Simulation summary

[transition-state theory on ωB97M-V//r²SCAN+rVV10] a-HfO₂ slab with 6.7 surface OH per nm², (diethylamino)trimethylsilane adsorbed, 1.19 nm² cell, gas at 10 Pa (remark: not checked against measurements; one patch of a glass that a learned potential made): log10 of the equilibrium fractional coverage by the intact molecule, ignoring reactions (250 °C) = -4.8
[ωB97M-V/SMD//B3LYP-D4 with 12 explicit outer waters] [In(NH₂OH)₂(H₂O)₄]³⁺(aq) + NH₂OH(aq) ⇌ [In(NH₂OH)₃(H₂O)₃]³⁺(aq) + H₂O, ligand, in any protonation state: hydroxylamine (remark: this method missed its lab check; the method's mean absolute error on like measurements is 1.8 log units): log10 of the binding constant at 25 °C = 1.1, standard Gibbs energy of reaction at 25 °C = -6.4 kJ/mol
[ωB97M-V//ωB97X-D3(BJ)] the gas-phase dissociative electron attachment e⁻ + CBr2I2 → CBr2I⁻ + I (remark: not checked against measurements): thermochemical threshold energy at 0 K = -0.73 eV
[ωB97M-V//ωB97X-D3(BJ)] the gas-phase ligand exchange NbI5 + AlH(CH3)2 → NbHI4 + Al(CH3)2I (remark: not checked against measurements): reaction enthalpy at 298 K = -91.5 kJ/mol, Gibbs energy of reaction at 100 °C and 1 bar = -95.6 kJ/mol, Gibbs energy of reaction at 200 °C and 1 bar = -96.9 kJ/mol, Gibbs energy of reaction at 300 °C and 1 bar = -98.3 kJ/mol, Gibbs energy of reaction at 400 °C and 1 bar = -99.6 kJ/mol
[optB88-vdW//r²SCAN+rVV10] Si(100)-2×1:H, with a single H on every dimer atom, reaction Mo(MeCp)(CO)2(NO) → Mo(CO)2(NO)* + MeCp* (opening one of the surface's Si-Si bonds; Mo(MeCp)(CO)2(NO) = dicarbonyl(methylcyclopentadienyl)(nitrosyl)molybdenum), 1.18 nm² cell (remark: r2SCAN+rVV10 missed its lab check on barriers; a lower path may exist): activation barrier (from the adsorbed state) = 2.73 eV, transition-state energy (relative to the separated reactants) = 2.01 eV
[LDA on r²SCAN geometries] hexagonal cadmium sulfide (CdS) (No. 186), I_1 stacking fault on (0001): step in an electron's potential energy across the fault (going towards the cation face) = -0.032 eV
[CCSD(T)//ωB97X-D3(BJ)] the gas-phase dissociative ionization e⁻ + Si(NH3) → Si + NH3⁺ + 2 e⁻ (remark: not checked against measurements): thermochemical threshold energy at 0 K = 11.05 eV
[r²SCAN+rVV10] layered hexagonal (held flat) GaN with Zn on 4.17% of the cation sites and Ti on 4.17% of the cation sites, stress-free, one quasi-random Ga44Zn2Ti2N48 cell: mean Bader charge of Ga = 1.71 e, mean Bader charge of Zn = 1.14 e, mean Bader charge of Ti = 2.07 e, mean Bader charge of N = -1.70 e
[TASK on r²SCAN geometries] Si (Fd-3m) with Ge on 1.85% of the Si sites (9.2×10²⁰ cm⁻³), periodic array of neutral dopants, at the undoped r2SCAN lattice, no spin-orbit coupling (remark: not checked against measurements): band velocity relative to the undoped band's (corrected for the array's band folding, conduction band, at the level that one electron per dopant would reach) = 1, spectral weight kept by the unfolded band (conduction band, at the level that one electron per dopant would reach) = 99 %, share of the band on Ge (conduction band, at the level that one electron per dopant would reach) = 2.1 %, share of the band on the replaced atom before doping (conduction band, at the level that one electron per dopant would reach) = 1.9 %
[rev-vdW-DF2] SiHCl* ⟶ SiH* + Cl* at the Ni-terminated (100) facet of δ-phase Ni₂Si (lattice constants b < a < c): Si-Cl distance in the transition state (breaking bond) = 2.79 Å, magnitude of the transition state's imaginary frequency (rigid slab) = 82 cm-1, net Bader charge on the adsorbate in the transition state = 0.02 e, zero-point correction to the forward barrier = -0.02 eV
[ωB97M-V//ωB97X-D3(BJ)] loss of Cl⁻ from RuOCl₂ on gas-phase electron attachment to leave neutral RuOCl (remark: not checked against measurements; a ground state's spin is unsure): thermochemical threshold energy at 0 K = -0.11 eV
[LAK on r²SCAN geometries] amorphous InGaO_x (In/Ga = 1/2), O atom (neighbours Ga at 1.86 Å (which has 4 O), Ga at 1.93 Å (5 O), Ga at 1.95 Å (3 O); 4.97 Å from the defect) at an O vacancy (charge +1; the missing O was bonded to 1 In and 2 Ga; nearest metals Ga at 1.7 Å, In at 1.9 Å, Ga at 2.3 Å, In at 2.7 Å and Ga at 3.5 Å) (remark: a learned potential made the glass; this form is never the stable one in HSE06): net s spin on the atom (in its PAW sphere) = 0.007 electrons, net p spin on the atom (in its PAW sphere) = 0.055 electrons
[optB88-vdW//rev-vdW-DF2] Al/Ni-terminated NiAl(110) with adsorbed AlHCl₂ (remark: the same calculation in rev-vdW-DF2 missed its lab check): adsorption energy (negative if bound) = -1.85 eV, formation energy (against Al(s), HCl(g) and H2(g)) = -3.76 eV
[PBEsol ΔSCF on r²SCAN geometries] diamond-cubic Ge (No. 227), (Si_Ge–C_Ge) defect complex, at the measured lattice, charge 0, atom: Si with 1 C at 1.98 Å and 3 Ge at 2.46 Å, part of the defect (remark: such values missed their lab check; one k-point can split like atoms by about 0.3 eV; the frozen core may make Si's shifts 10 to 20% too large): core-level Si 2p binding-energy shift (relative to Si on Ge's site at charge 0) = 0.46 eV
[ωB97M-V//ωB97X-D3(BJ)] dissociation of gaseous Ru(PF₃)₃⁻ into Ru(PF₃)₂⁻ and PF₃ (remark: not checked against measurements): dissociation energy at 0 K = 2.18 eV
[LAK on r²SCAN geometries] InGaZnO₄ in a low-density amorphous state at 5.53 g/cm³, O atom (bonded to 1 In, 1 Ga and 1 Zn; 3.26 Å from the defect) at interstitial H (charge -1; as a hydroxyl; nearest metals Zn at 2.6 Å, In at 2.8 Å, Ga at 2.9 Å, Ga at 2.9 Å and In at 3.1 Å) (remark: such values missed their lab check; a learned potential made the glass; it may ionize in a larger cell; metals trap two of the electrons, and in HSE06 such forms are almost never as stable as charge +1): quadrupole coupling C_Q of ¹⁷O = 4.35 MHz
[ωB97M-V//ωB97X-D3(BJ)] gas-phase dissociation SiH2Et⁻ → SiHEt⁻ + H (remark: not checked against measurements): dissociation energy at 0 K = 3.35 eV
[ωB97X-D3(BJ)] transition state for gas-phase ligand exchange between NbBr₅ and Al(CH₃)₃ to give Nb(CH₃)Br₄ and Al(CH₃)₂Br, singlet path, step 2 of 2: Nb-Br distance (bond that the reaction breaks) = 2.89 Å, Nb-Br Mayer bond order (bond that the reaction breaks) = 0.45, Al-C distance (bond that the reaction breaks) = 2.90 Å, Al-C Mayer bond order (bond that the reaction breaks) = 0.11, Nb-C distance (bond that the reaction forms) = 2.20 Å, Nb-C Mayer bond order (bond that the reaction forms) = 1.07
[HISS] β-Si₃N₄ (No. 176), As_Si center, net spin 0 μB at charge -1 and 1 μB at charge -2 (remark: it has rearranged away from the named sites; one charge is never the lowest (negative U); this method missed its lab check): transition level above valence band (-1/-2) = 5.60 eV, transition level below conduction band (-1/-2) = 1.02 eV
[unimolecular rate theory on ωB97M-V//PBE0-D3(BJ)] gaseous MoOF4, 10 Pa in 100 Pa of N2 (remark: this method missed its lab check on main-group rates): log10 of an upper bound on the total one-step unimolecular decomposition rate in s⁻¹ (100 °C) = -39.3, log10 of an upper bound on the total one-step unimolecular decomposition rate in s⁻¹ (200 °C) = -27.2, log10 of an upper bound on the total one-step unimolecular decomposition rate in s⁻¹ (300 °C) = -19.4, log10 of an upper bound on the total one-step unimolecular decomposition rate in s⁻¹ (400 °C) = -14.2
[one-shot HSE06 on r²SCAN+rVV10 orbitals and geometries] slab model of the orthorhombic Pca21 ZrO₂ (001) surface (free-standing, 6 cation layers), polar axis c, 1×2 cell, with 2 × (OH⁻ added on the positive face and H⁺ added on the negative face), doped with 1 Ti for Zr per 53 Å² cell, dopants in the outermost cation layer at the polarization's negative face (remark: not checked against measurements; sensitive to the arrangement of H; the k-mesh can miss a band edge): ionisation energy (polarization's positive face) = 7.56 eV, ionisation energy (polarization's negative face) = 6.67 eV, electron affinity (polarization's positive face) = 2.22 eV, electron affinity (polarization's negative face) = 1.33 eV, calculated band gap (counting any surface states) = 5.34 eV
[rev-vdW-DF2//r²SCAN+rVV10] a-TiO₂ slab with 4.1 surface OH per nm², reaction O-H* + Ru(dmbd)(CO)3 → O-Ru(CO)3(dmbd·H)* (Ru(dmbd)(CO)3 = tricarbonyl(2,3-dimethylbutadiene)ruthenium), 1.46 nm² cell (remark: r2SCAN+rVV10 missed its lab check on barriers; a lower path may exist; one patch of a glass that a learned potential made): activation barrier (from the adsorbed state) = 0.76 eV, transition-state energy (relative to the separated reactants) = -0.05 eV
[rev-vdW-DF2//r²SCAN+rVV10] clean Si(001)-2×1, reaction PH3(g) → PH2* + H* (dissociative adsorption; PH2 goes to the Si atom and H to the Sb atom) at the two atoms of one dimer (bare Si and bare Sb), 2.36 nm² cell (remark: r2SCAN+rVV10 missed its lab check on barriers; the adsorbed state is at another site): activation barrier (from the adsorbed state) = 1.30 eV
[B2GP-PLYP-D3(BJ)//ωB97X-D3(BJ)] the gas-phase dissociation CF3SF5 → SF5 + CF3, parent molecule: trifluoromethylsulfur pentafluoride (remark: not checked against measurements): bond dissociation energy at 0 K = 2.63 eV